formula & space group & system & theory & remark & dilatation ΔV/V [%] \\
\hline
Nd2MnReSn2 & P-4m2 & at 3 GPa & PBEsol & doubtful & -3.972 \\
Mg4Hg2STe5 & P3m1 & at 2 GPa & r2SCAN & - & -3.562 \\
tetragonal W7Nb & No. 123 & at a pressure of 16 GPa & r2SCAN & - & -4.738 \\
Ge3Si3C4 & R3m & at 4 GPa & r2SCAN+rVV10 & - & -4.777 \\
Mo3VSe3Te5 & P3m1 & at 6 GPa & r2SCAN+rVV10 & - & -10.21 \\
trigonal Zn2CaO3 & No. 156 & at a pressure of 12 GPa & PBEsol & - & -8.444 \\
LiCa2AgCl6 & R3 & at 1 GPa & HSE06 & - & -3.063 \\
tetragonal ZnMnZr2 & No. 123 & at a pressure of 7.5 GPa & r2SCAN & - & -4.917 \\
tetragonal Ni6FeW & No. 123 & at a pressure of 2.5 GPa & PBEsol & - & -1.006 \\
tetragonal Fe2B & No. 140 & at a pressure of 4.5 GPa & PBEsol & - & -1.798 \\
MoH3F3 & R3m & at 4 GPa & HSE06+D3 & - & -3.891 \\
tetragonal InMg2SrGe & No. 107 & at a pressure of 3 GPa & r2SCAN & - & -5.666 \\